rev-vdW-DF2 predicts that the reaction Mo(NH2)Cl2* → MoCl2* + NH2* on Mo/N-terminated β-Mo2N(001) has a transition-state Mo–N bond length for the bond being broken of 3.21 angstrom, an imaginary frequency of the transition state (magnitude, rigid slab) of 134 cm-1, a net adsorbate charge at the transition state from Bader analysis of -1.01 e and a zero-point energy contribution to the forward activation barrier of -0.04 eV.